compound	symmetry	method	remark	minimum optical phonon frequency ω$_{min}$ at the Γ point (imaginary modes negative) [cm⁻¹]
CoRh$_{2}$Ru	#123	MACE-MPA-0 (machine-learned potential)	-	131.0
Cu2HfS3	C2/m	PET-MAD-S 1.6+D3(BJ) (machine-learned potential)	-	-42.06
In$_{5}$Ag$_{12}$Au$_{2}$	#12	PBEsol	-	33.76
Cu$_{2}$TlCsCl$_{4}$	#23	PBEsol	-	23.19
Pt$_{2}$RhMg$_{3}$	#164	SevenNet-0 (machine-learned potential)	-	43.05
ZrSn2S2Se4	Cm	PET-MAD-S 1.6+D3(BJ) (machine-learned potential)	-	45.34
BiNa$_{2}$Cs	#164	PET-OMAD-S (machine-learned potential)	-	27.54
Ga$_{2}$Si$_{2}$O$_{7}$	#14	PBEsol	-	96.40
CuBaSbTe$_{3}$	#11	PBEsol	-	28.92
Zn$_{7}$Ir$_{3}$	#12	MACE-MPA-0 (machine-learned potential)	-	58.22
CrW$_{8}$	#139	PET-OMat-S (machine-learned potential)	-	116.4
HfTiNbSi6	Imm2	PBEsol	-	107.8
GaInB$_{2}$As$_{4}$	#1	PBEsol	doubtful: it relaxed to a cell whose proportions differ from the given one's by over 8%	38.14
AlNiPtCo	#160	MACE-MPA-0 (machine-learned potential)	-	73.35
Pt$_{2}$CoRh	#166	PET-OMat-S (machine-learned potential)	-	59.74
Ti6CN3	P21/m	PET-OMat-S (machine-learned potential)	-	144.6